At the DD-r2SCANH level, Mg₂VN₃ (space group Cc) shows a DD-r²SCANH Eg(min. direct) − Eg(fundamental) of 0.20 eV.

At the DD-r2SCANH with spin-orbit coupling level, NaTlO (space group I4/m) shows a DD-r²SCANH Eg(min. direct) − Eg(fundamental) of 0.33 eV.

At the DD-r2SCANH with spin-orbit coupling level, NaSbBr₂F₂ (space group P1̄) shows a DD-r²SCANH Eg(min. direct) − Eg(fundamental) of 0.14 eV.

At the DD-r2SCANH with spin-orbit coupling level, PbPdSi(P₂O₇)₂ (space group P2₁/m) shows a DD-r²SCANH Eg(min. direct) − Eg(fundamental) of 0.20 eV.

According to DD-r2SCANH with spin-orbit coupling, CsGaTe₂ (space group C2/c) has a DD-r²SCANH Eg(min. direct) − Eg(fundamental) of 0.35 eV.

According to DD-r2SCANH with spin-orbit coupling, Ba2ZnTeO6 (space group Fm-3m) has a DD-r²SCANH Eg(min. direct) − Eg(fundamental) of 0.00 eV.

At the DD-r2SCANH with spin-orbit coupling level, BaGeF6 (space group R-3m) shows a DD-r²SCANH Eg(min. direct) − Eg(fundamental) of 0.00 eV.

At the DD-r2SCANH with spin-orbit coupling level, defect chalcopyrite ZnGa₂Se₄ shows a DD-r²SCANH Eg(min. direct) − Eg(fundamental) of 0.00 eV.

At the DD-r2SCANH with spin-orbit coupling level, 4H-PbI2 (space group P63mc) shows a DD-r²SCANH Eg(min. direct) − Eg(fundamental) of 0.00 eV.

At the DD-r2SCANH with spin-orbit coupling level, La₂MgSnO₆ (space group R3̄) shows a DD-r²SCANH Eg(min. direct) − Eg(fundamental) of 0.11 eV.

At the DD-r2SCANH with spin-orbit coupling level, Ag₂SiP₂ (space group I4̄2d) shows a DD-r²SCANH Eg(min. direct) − Eg(fundamental) of 0.02 eV.

According to DD-r2SCANH, ScAlCO (space group P6₃mc) has a DD-r²SCANH Eg(min. direct) − Eg(fundamental) of 1.27 eV.

According to DD-r2SCANH with spin-orbit coupling, wolframite InNbO₄ has a DD-r²SCANH Eg(min. direct) − Eg(fundamental) of 0.13 eV.

At the DD-r2SCANH with spin-orbit coupling level, Sr2GaHf2N5 (space group P3m1) shows a DD-r²SCANH Eg(min. direct) − Eg(fundamental) of 0.72 eV.

At the DD-r2SCANH level, αII-VO(PO₄) shows a DD-r²SCANH Eg(min. direct) − Eg(fundamental) of 0.07 eV.

According to DD-r2SCANH with spin-orbit coupling, CuScS₂ (space group P3m1) has a DD-r²SCANH Eg(min. direct) − Eg(fundamental) of 0.71 eV.

According to DD-r2SCANH, Ca₂B₂O₅ (space group P2₁/c) has a DD-r²SCANH Eg(min. direct) − Eg(fundamental) of 0.00 eV.

At the DD-r2SCANH with spin-orbit coupling level, TeO₂ (space group P3₁21) shows a DD-r²SCANH Eg(min. direct) − Eg(fundamental) of 0.15 eV.

According to DD-r2SCANH with spin-orbit coupling, spinel MgRh₂O₄ (space group Fd3̄m) has a DD-r²SCANH Eg(min. direct) − Eg(fundamental) of 0.00 eV.

According to DD-r2SCANH with spin-orbit coupling, PbHfO₃ (space group Ima2) has a DD-r²SCANH Eg(min. direct) − Eg(fundamental) of 0.00 eV.

At the DD-r2SCANH level, rock-salt CaO shows a DD-r²SCANH Eg(min. direct) − Eg(fundamental) of 0.44 eV.

According to DD-r2SCANH with spin-orbit coupling, LaSBr (space group P2₁/c) has a DD-r²SCANH Eg(min. direct) − Eg(fundamental) of 0.05 eV.

At the DD-r2SCANH with spin-orbit coupling level, sulvanite Cu₃NbSe₄ (space group P4̄3m) shows a DD-r²SCANH Eg(min. direct) − Eg(fundamental) of 0.50 eV.

At the DD-r2SCANH with spin-orbit coupling level, Cu₂ZnCl₄ (space group I4̄2m) shows a DD-r²SCANH Eg(min. direct) − Eg(fundamental) of 0.00 eV.

At the DD-r2SCANH with spin-orbit coupling level, Hg(OH)F (space group Pmn2₁) shows a DD-r²SCANH Eg(min. direct) − Eg(fundamental) of 0.00 eV.

At the DD-r2SCANH with spin-orbit coupling level, PbC4O4 (space group C2/m) shows a DD-r²SCANH Eg(min. direct) − Eg(fundamental) of 0.12 eV.

At the DD-r2SCANH with spin-orbit coupling level, ilmenite-type ZnTiO₃ (space group R3̄) shows a DD-r²SCANH Eg(min. direct) − Eg(fundamental) of 0.02 eV.

At the DD-r2SCANH with spin-orbit coupling level, AgC₂O₂ (space group C2/m) shows a DD-r²SCANH Eg(min. direct) − Eg(fundamental) of 0.28 eV.

According to DD-r2SCANH with spin-orbit coupling, RbLaS₂ (space group R3̄m) has a DD-r²SCANH Eg(min. direct) − Eg(fundamental) of 0.27 eV.

At the DD-r2SCANH with spin-orbit coupling level, K₂CuP (space group Cmcm) shows a DD-r²SCANH Eg(min. direct) − Eg(fundamental) of 0.09 eV.

According to DD-r2SCANH with spin-orbit coupling, scheelite-type LiLuF₄ has a DD-r²SCANH Eg(min. direct) − Eg(fundamental) of 0.00 eV.

According to DD-r2SCANH with spin-orbit coupling, rhombohedral PbZrO₃ (space group R3m) has a DD-r²SCANH Eg(min. direct) − Eg(fundamental) of 0.00 eV.